Calculated properties

Within RPBE on r²SCAN+rVV10 geometries, a ferroelectric o-phase (Pca21) Hf0.5Zr0.5O2 (001) layer between two grounded W (110) contacts (10 cation planes thick, ordered alloy, bcc W strained to fit the film, abrupt single-domain model, polarization counted from cubic fluorite) (remark: the same calculation in HSE06 missed its lab check) is found to have an n-type Schottky barrier with polarisation pointing away from the interface of 1.37 eV, a Φn (P pointing toward the interface) of 1.71 eV, a Φp (P pointing away from the interface) of 2.79 eV and a hole SBH at the interface on the head side of the polarization vector of 2.45 eV.

The etch step CH3F(g) → CH3 (on 1 O) + F (on 1 Mg) (CH3F breaking its C-F bond) on clean MgO(100) surface (1.41 nm² cell) was studied in HSE06-D3(BJ)//r²SCAN+rVV10, where its calculated band gap of the thin slab before the reaction step, including surface states equals 4.86 eV, its E_HOMO (slab, before reaction, vs. vacuum) equals -6.12 eV, its LUMO level of the slab before the etch step (E_vac = 0) equals -1.26 eV, its calculated electronic band gap of the thin slab in the transition structure, with surface states included equals 3.50 eV and its calculated energy gap Eg of the thin slab with its surface states after reaction, before product desorption equals 4.92 eV.

The reaction MoO2Cl2 → MoO2Cl* + Cl* at a full inhibitor layer of (dimethylamino)trimethylsilane (bound by SiMe3(NMe2) + H* → SiC3H9* + C2H7N; 3.4 per nm²), less one molecule per cell, on amorphous InGaZnO4 with 6.9 OH/nm² (1.16 nm² cell, gas at 10 Pa) was studied in transition-state theory on HSE06-D3(BJ)//r²SCAN+rVV10 (remark: not checked against measurements; one patch of a glass that a learned potential made; the slab has a lower form; with estimated vibrations), where its lg(rf / s⁻¹) per site, reverse reaction excluded, T = 400 °C equals 4.2.

The reaction SiH2Cl2(g) → SiH2Cl* + Cl* (dissociative adsorption) at the two atoms of the upper terrace's last dimer (bare Si and bare Si) on otherwise H-covered Si(001)-(2×1) with SB steps (rebonded) (4.73 nm² cell) was studied in HSE06-D3(BJ)//r²SCAN+rVV10 (remark: not checked against measurements), where its reactant adsorption energy (negative if bound) equals -0.44 eV and its reaction energy with the separated reactants as the zero of energy, to the product equals -2.45 eV.